Calculated properties

interstitial C atom close to the interface between Al$_{2}$O$_{3}$ and 4H-SiC(0001), d = 0.5 Å into a-Al$_{2}$O$_{3}$, interface 2 (4H-SiC C face, (000$\bar{1}$)), 1C+3Si bonded at charge +2, 2Al+1C+1Si bonded at charge -4 by HSE06 (remark: one site in one model; one charge is only metastable; the glass itself may hold the carrier; includes a wider rearrangement of the stack; involves a charge that breaks a bond of the interface's own; the defect moves or rebonds away from this site; not converged with the cell's size; this method missed its lab check; includes rebonding) -> optical transition level for charge -4 → -3 above E$_{V}$ of 4H-SiC 2.04 eV, structural relaxation energy after vertical charging, q = -4 to q = -3 1.03 eV, configuration-coordinate difference ΔQ between the -3 and -4 charge states 13.6 amu^½ Å
C vacancy near the interface of nitridated SiO$_{2}$ with the polar faces of 4H-SiC, 3.8 Å into the 4H-SiC from interface 1, the Si face, (0001), of 4H-SiC against nitrided SiO2, at a site bonded to 4 Si by HSE06 (remark: one site in one model; this method missed its lab check) -> optical transition level for charge +2 → +1 above E$_{V}$ of 4H-SiC 1.88 eV, structural relaxation energy after vertical charging, q = +2 to q = +1 0.43 eV, optical transition level for charge +1 → +2 above E$_{V}$ of 4H-SiC 0.87 eV, structural relaxation energy after vertical charging, q = +1 to q = +2 0.58 eV, configuration-coordinate difference ΔQ between the +2 and +1 charge states 1.9 amu^½ Å